Simulation summary

compound	symmetry	theory	remark	ΔE_mix vs. I4/mcm InTe and I4/mcm GaTe [meV per atom]
In3GaTe4	I422	PET-MAD-S 1.6 (machine-learned potential)	doubtful: the cell and its end members may not have kept one structure	28.08
ordered In0.5Ga0.5Te	I222	MACE-MPA-0 (machine-learned potential)	doubtful: the cell and its end members may not have kept one structure	10.39
ordered In0.25Ga0.75Te	I422	MACE-MPA-0 (machine-learned potential)	doubtful: the cell and its end members may not have kept one structure	-14.50